{"formula": "Heusler MnCo2Si", "sg": "Fm-3m", "case": "+1.6% biaxial strain in the (001) plane", "xc": "WC", "density of states within about 0.2 eV of the Fermi energy [states/eV per atom]": 0.313, "⟨v_F⟩ [10⁵ m/s]": 4.985, "degree of spin polarisation around E_F [%]": 98.26, "max. atomic spin moment m_s [μB]": 2.874, "experiment": "unstrained MnCo2Si (L21, Fm-3m): ordered moment = 3.6 μB (for Mn)"}
{"formula": "Ni₇V", "sg": "Fm3̄m", "xc": "HSE06", "density of states within about 0.2 eV of the Fermi energy [states/eV per atom]": 0.479, "degree of spin polarisation around E_F [%]": 8.47, "max. atomic spin moment m_s [μB]": 1.747}
{"formula": "LaNi₂Pd₃", "sg": "P6/mmm", "xc": "LDA", "density of states within about 0.2 eV of the Fermi energy [states/eV per atom]": 1.010}
{"formula": "HgPb₂Te₃", "sg": "Immm", "xc": "vdW-DF-C09", "density of states within about 0.2 eV of the Fermi energy [states/eV per atom]": 0.277}
{"formula": "A15 NiV₃", "xc": "r2SCAN", "density of states within about 0.2 eV of the Fermi energy [states/eV per atom]": 1.365}
{"formula": "CoFe3PdNi3", "sg": "Imm2", "xc": "PBEsol", "density of states within about 0.2 eV of the Fermi energy [states/eV per atom]": 0.651, "degree of spin polarisation around E_F [%]": -53.71, "max. atomic spin moment m_s [μB]": 2.757}
{"formula": "Ti2Nb2IrCu", "sg": "P4/mmm", "xc": "AM05", "density of states within about 0.2 eV of the Fermi energy [states/eV per atom]": 0.954}
{"formula": "CuNiZr₄", "sg": "I422", "xc": "r2SCAN", "density of states within about 0.2 eV of the Fermi energy [states/eV per atom]": 0.997}
{"formula": "AlLu₄Mg₃", "sg": "P4/mmm", "xc": "AM05", "density of states within about 0.2 eV of the Fermi energy [states/eV per atom]": 0.825}
{"formula": "full-Heusler Co₂MnSn", "case": "uniaxial strain ε = +3% along [110]", "xc": "OFR2", "density of states within about 0.2 eV of the Fermi energy [states/eV per atom]": 0.350, "⟨v_F⟩ [10⁵ m/s]": 5.196, "degree of spin polarisation around E_F [%]": 71.81, "max. atomic spin moment m_s [μB]": 3.243, "experiment": "unstrained Co2MnSn (L2_1, Fm-3m): ordered moment = 3.6 μB (for Mn)"}
{"formula": "Nb3B2", "sg": "P4/mbm", "case": "+1% uniaxial strain along [110]", "xc": "r2SCAN", "density of states within about 0.2 eV of the Fermi energy [states/eV per atom]": 0.251, "elastic strain energy [meV atom⁻¹]": 1.492, "uniaxial stress (tension positive) [GPa]": 3.933}
{"formula": "Fe₂Mn₃Ni₂Pt", "sg": "R3m", "case": "keeping the Fe₂CoMn₃Ni₂ lattice", "xc": "PBEsol", "remark": "doubtful: the cells may be in different spin or electronic states, so their differences needn't come from the stated change", "density of states within about 0.2 eV of the Fermi energy [states/eV per atom]": 1.188, "degree of spin polarisation around E_F [%]": -5.50, "max. atomic spin moment m_s [μB]": 1.362}